First-principles data

## bare Cu(111), ordered monolayer of the thiol C8H18S (R-SH → RS* + ½ H2, R = octyl), 5.21 molecules per nm², 2 per cell
rev-vdW-DF2 results
remark: this kind of calculation missed its lab check; without the metal adatoms that real thiolates bind
monolayer thickness (from the uncoated surface's top atom to the molecules', not counting H): 10.8 Å